Ti2Co3Si in P6_3/mmc, #194 / SG4 / density of states within about 0.4 eV of the Fermi level: 1.079 states/eV per atom
Pd3Bi in Pmma, #51, neutral Bi vacancy (V_Bi) (site 1 of 2), 32-site supercell / DFT-HSE06 / density of states within about 0.4 eV of the Fermi level: 0.374 states/eV per atom
Zr2Ag2InSn3 in Fmmm, #69 / DFT-r2SCAN / density of states within about 0.4 eV of the Fermi level: 0.431 states/eV per atom / energy of mixing from ZrAgIn2 and ZrAgSn2 in the P4/mmm structure: -7.043 meV/atom
Y2Ir3Si5 in C2/c, In substituting for Si (site 3 of 3), 1 in 20 / DFT-HSE06 / density of states within about 0.4 eV of the Fermi level: 0.264 states/eV per atom